Calculated properties

According to rev-vdW-DF2, the reaction TiI4* → TiI3* + I* on Al-terminated Al3Ti(110) precovered with 7.1 CH3 per nm² (1.4 nm² cell) (remark: the layer has a lower arrangement that the search missed; the layer rearranges into a lower form than its reference; the search may have missed a lower arrangement of the layer; the layer is metastable) has a dTS(Ti-I), breaking bond of 3.78 Å, a magnitude of the imaginary vibrational wavenumber at the saddle point, slab kept rigid of 26 cm-1 and a zero-point vibrational energy correction to the forward reaction barrier of -0.01 eV.